First-principles data

We ran r²SCAN on the (101) surface of tau-MnAl (P4/mmm) and found that its E_vac − EF is 4.65 eV.
We ran r²SCAN on sodalite-type Sr4Al6O12Te and found that its shear modulus μ is 39 GPa and its modulus of elasticity is 101 GPa.
When antiperovskite Ni3InN is calculated with PBEsol+DMFT at 600 K with a fixed double counting, paramagnetic, the DMFT gap in the paramagnetic phase is 0.0 eV, the DMFT mass enhancement is 1.34, the electronic specific heat coefficient γ per formula unit from dynamical mean-field theory is 4.1 mJ/(mol K²), the largest DMFT instantaneous local moment m_inst along the spin quantisation axis is 1.02 μB and the largest screened local moment along one axis from paramagnetic DMFT is 0.00 μB.
When CuPt-ordered GaAlAs2 (R3m) is calculated with the RPA on a reaction (on r²SCAN's orbitals), the RPA reaction energy for release of solid As is 0.85 eV per As atom.
When CaCu2Zn9 (I41/amd, No. 141) (temperature: 300) is calculated with Boltzmann equation in r²SCAN (remark: without scattering by electrons; metallic, and in good metals electrons carry most of the heat; the lattice part leaves out scattering by electrons, so may be too high), the Tr(κL)/3 at 300 K from DFT (r2SCAN) and the Boltzmann transport equation is 1.59 W/m·K, the smallest eigenvalue of the κL tensor at 300 K (r2SCAN-BTE) is 1.51 W/m·K and the κL anisotropy (max/min) at 300 K from the r²SCAN phonon BTE is 1.16.
When Cu2CoSiO5 (C2/m, No. 12) is calculated with r²SCAN+U, the V/N is 11.8 Å³/atom.
We ran r²SCAN on Rb2Ca(TeO3)2 (R-3m, No. 166) and found that its V/N is 19.4 Å³/atom.
We ran r²SCAN+rVV10 on cubic Na3PSe4 (I-43m) and found that its net magnetization is 0.00 Bohr magnetons per atom.
We ran r²SCAN on a (013) slab of Y2FeCo2 (Immm, No. 71) and found that its surface energy is 1.36 J/m2.
We ran r²SCAN+rVV10 on β′-NbRu and found that its formation enthalpy is -0.22 eV per atom.
We ran r²SCAN on Co2Al (P-3m1, No. 164) and found that its net magnetization is 0.96 Bohr magnetons per atom.
When the (11-20) surface of SiTe (R3m) is calculated with r²SCAN+rVV10, the surface energy is 0.47 J/m2.